Simulation summary

| crystal | symmetry | theory | result |
|---|---|---|---|
| trigonal SrTaSbO6 | P-31c, no. 163 | r²SCAN | Sb–O nearest-neighbor distance 1.99 Å; Ta–O nearest-neighbor distance 2.00 Å; Sr–O nearest-neighbor distance 2.56 Å |
| Ba3CaSi2O8 | P-3m1 | r²SCAN | Si–O nearest-neighbor distance 1.60 Å; Ca–O nearest-neighbor distance 2.30 Å; Ba–O nearest-neighbor distance 2.47 Å |
| rhombohedral CdGaSbSe | R3m, no. 160 | r2SCAN+rVV10 | Ga–Se nearest-neighbor distance 2.46 Å; Ga–Sb nearest-neighbor distance 2.63 Å; Cd–Se nearest-neighbor distance 2.68 Å |
| cubic Ba2DyBiO6 | Fm-3m, no. 225 | r²SCAN | Bi–O nearest-neighbor distance 2.09 Å; Dy–O nearest-neighbor distance 2.21 Å; Ba–O nearest-neighbor distance 3.04 Å |
| rhombohedral Cs2Cd(SeO3)2 | R-3m, no. 166 | r²SCAN | Se–O nearest-neighbor distance 1.70 Å; Cd–O nearest-neighbor distance 2.35 Å; Cs–O nearest-neighbor distance 3.21 Å |
| trigonal ordered Mg0.2Zn0.8Te | P3m1, no. 156 | r2SCAN+rVV10 | Zn–Te nearest-neighbor distance 2.63 Å; Mg–Te nearest-neighbor distance 2.72 Å |
| tetragonal In2WO6 | P4_2/mnm, no. 136 | r²SCAN | W–O nearest-neighbor distance 1.92 Å; In–O nearest-neighbor distance 2.13 Å |
| ZnAlF5·2H2O | Imma | r²SCAN | O–H nearest-neighbor distance 0.97 Å; H–F nearest-neighbor distance 1.77 Å; Al–F nearest-neighbor distance 1.80 Å; Zn–O nearest-neighbor distance 2.02 Å |